According to r2SCAN, RuRh3 intermetallic (space group Pm-3m) has a net moment of 0.00 μB per atom.

At the r2SCAN level, Sr2GdTaO6 (space group P21/c) (remark: the magnetic order is undecided) shows a net moment of 0.70 μB per atom.

At the HSEsol level, Al4In4Cu8AsTe15 (space group P1) shows a net moment of 0.00 μB per atom.

According to r2SCAN+rVV10, Sr2CdIn3 intermetallic (space group Cm) has a net moment of 0.00 μB per atom.

At the HSE06 level, Mg32SnC15 (space group Im-3m) shows a net moment of 0.00 μB per atom.

At the r2SCAN+rVV10 level, niobium palladium telluride (NbPdTe5) (space group Cmcm) shows a net moment of 0.00 μB per atom.

At the r2SCAN level, β-NaFeO2-type GaLiS2 shows a net moment of 0.00 μB per atom.

At the r2SCAN+rVV10 level, gallium tin antimonide (GaSn2Sb) (space group I-42d) shows a net moment of 0.00 μB per atom.

At the r2SCAN level, ordered ScTe0.25Se0.75 (space group Pmmm) shows a net moment of 0.00 μB per atom.

According to r2SCAN+rVV10, scandium zirconium oxide (Sc2Zr3O9) (space group C2/m) has a net moment of 0.00 μB per atom.

At the r2SCANh level, Be7CdAg16Ge8S32 (space group I-4) shows a net moment of 0.00 μB per atom.

According to r2SCAN, bismuth indium oxide (BiInO4) (space group Cmmm) has a net moment of 0.00 μB per atom.

According to r2SCAN, silver gold telluride (AgAuTe) (space group C2/m) has a net moment of 0.00 μB per atom.

According to r2SCAN, CuPN2 (space group I-42d) has a net moment of 0.00 μB per atom.

According to PBEsol, YSc2Mg2 intermetallic (space group I4/mmm) has a net moment of 0.00 μB per atom.

According to r2SCAN+rVV10, BaSiP2O8 (space group C2/m) has a net moment of 0.00 μB per atom.

According to r2SCAN, Li2ScIn2 (space group I4/mmm) (remark: the magnetic order is undecided) has a net moment of 0.00 μB per atom.

At the r2SCAN+U level, SrAu2O4 (space group I41/a) shows a net moment of 0.00 μB per atom.

At the r2SCAN+rVV10 level, manganese vanadium oxide (MnV2O5) (space group Cmcm) shows a net moment of 0.00 μB per atom.

According to HSE06, CdCu2GeTe4 (space group I-42m) has a net moment of 0.00 μB per atom.

At the r2SCAN+rVV10 level, lead bromide (PbBr2) (space group P-3m1) shows a net moment of 0.00 μB per atom.

According to r2SCAN+D4, rhombohedral Sb2Te3 has a net moment of 0.00 μB per atom.

According to r2SCAN, CrLu8Ge3O20 (space group P1) (remark: the magnetic order is undecided) has a net moment of 0.06 μB per atom.

At the r2SCAN+rVV10 level, gadolinium rhodium telluride (GdRhTe) (space group Pnma) (remark: the magnetic order is undecided) shows a net moment of 2.34 μB per atom.